Calculated properties

[r2SCAN] WTh3N6 (Cmc21): V/N = 16 Å^3/atom
[r2SCAN with independent particles and HSE06's gap, at long wavelengths] TiGeO4 (I41md): static birefringence Δn (IPA) = 0.135, static refractive index in the independent-particle approximation = 2.21
[HSE06] ordered Mg0.5Hg0.5O (R-3m): a-axis lattice thermal conductivity at 300 K (BTE, HSE06) = 13.52 W m-1 K-1, κL along b at 300 K (BTE, HSE06) = 13.52 W m-1 K-1, phonon thermal conductivity along c at 300 K from Boltzmann transport calculations with the HSE06 hybrid functional = 25.85 W m-1 K-1, phonon mean free path at 50% cumulative lattice thermal conductivity at 300 K (BTE, HSE06) = 37.2 nm, Tr(κL)/3 of the isotope-pure crystal at 300 K from the phonon Boltzmann equation with HSE06 = 17.94 W m-1 K-1, four-phonon scattering fraction for heat-carrying phonons at 300 K (BTE, HSE06) = 7.5 %
[r2SCAN, from the optical spectrum] Ca7Sb3N2 (I4/mmm): plasma frequency ωp of the free electrons = 2.04 eV
[r2SCAN+rVV10] K5CoO2Se (P4/mmm): site magnetic moment (max.) = 1.68 μB, saturation magnetization = 0.00 T, lowest energy among non-FM spin configurations, referenced to FM = -5 meV per magnetic atom
[r2SCAN] Hf2AlSi2 (Immm): density = 8.81 g cm⁻³, energy relative to the most stable decomposition products = 15 meV/atom, cohesive energy = 5.80 eV atom⁻¹, electronic DOS g(EF) = 0.39 per eV per atom
[phonons at Γ and the response to a field (r2SCAN)] PtLi2O2 (Immm): static dielectric constant used in AMSET = 13.6, effective polar optical phonon energy = 62 meV
[r2SCAN] SnInO2(10-11) slab (R-3m): electron work function = 4.4 eV